Calculated properties

compound & space group & system & functional & remark & electronic DOS in a window of about ±0.4 eV centered on the Fermi energy [states/eV per atom] \\
\hline
hexagonal GaAuTi4C2 & P-6m2, no. 187 & neutral titanium monovacancy (site 2 of 2), 32-site supercell & LDA & doubtful: the average over energy may be far from the value at the Fermi level itself, and can even change the other way & 0.599 \\
orthorhombic Mo5TiTa2 & Fmmm, no. 69 & - & TM & - & 0.787 \\
tetragonal Al5Ni2Pt2Ru & P4mm, no. 99 & neutral platinum monovacancy (next to 8 Al, 1 Ni, 4 Pt and 1 Ru), 40-site supercell & MGGAC & - & 0.383 \\
hexagonal AgSc6Te2 & P-62m, no. 189 & neutral antisite silver on the scandium sublattice (4-fold site), 27-site supercell & LDA & - & 1.089 \\
cubic CrV6Ge & Pm-3, no. 200 & - & TPSS & - & 0.944 \\
hexagonal ordered TaW0.5Mo0.5S4 & P-6m2, no. 187 & - & HSE06+D3(BJ) & - & 0.256 \\
hexagonal ZrP & - & antimony-on-phosphorus substitution (site 1 of 2), site fraction 1/16 & GGA-PBEsol & - & 0.327 \\
hexagonal Zr5Sb3As & P6_3/mcm, no. 193 & phosphorus-on-antimony substitution, site fraction 1/12 & optPBE-vdW & - & 0.569 \\